binary-encounter-Bethe (BEB) theory on G0W0 levels//ωB97X-D3(BJ) gives gaseous InH3(C2H4) (name: (ethylene)trihydridoindium) (remark: this method missed its lab check) a peak total electron-impact ionisation cross-section of 11.2 Å².

binary-encounter-Bethe (BEB) theory on G0W0 levels//ωB97X-D3(BJ) gives gaseous Rh(Me-amd) (name: (N,N'-dimethylacetamidinato)rhodium) (remark: not checked against measurements; a ground state's spin is unsure) a peak total electron-impact ionisation cross-section of 26.0 Å² and an electron energy at the ionization cross section maximum of 70 eV.

binary-encounter-Bethe (BEB) theory on Hartree-Fock orbitals with an ωB97M-V threshold gives gaseous GaCl2(NiPr2) (name: dichloro(diisopropylamido)gallium) (remark: this method missed its lab check) a peak total electron-impact ionisation cross-section of 25.8 Å².

binary-encounter-Bethe (BEB) theory on Hartree-Fock orbitals with an ωB97M-V threshold predicts that gaseous BCl3(py) (name: trichloro(pyridine)boron) (remark: this method missed its lab check) has a peak total electron-impact ionisation cross-section of 22.4 Å².